DFT results

Q: What does DFT-r2SCAN give for Bi2Al4O9 in Pbam?
A: The CBM effective mass is 0.58 m_e.

Task: estimate the DFT-PBE result for RbLaZr$_2$O$_6$ in Amm2 ((001) biaxial strain, ε = +0.8%).
Answer: cell volume per atom 14.8 Å³ per atom

Q: What does SevenNet-l3i5 (machine-learned potential) give for Hf$_3$W$_3$Al$_2$C$_4$ in P3m1 (remark: without LO-TO splitting)?
A: The ω$_{max}$(Γ) is 630 cm⁻¹.

Q: What does DFT-r2SCAN give for MoCu in R$\bar{3}$m?
A: The ΔH$_f$ is 0.38 eV/atom.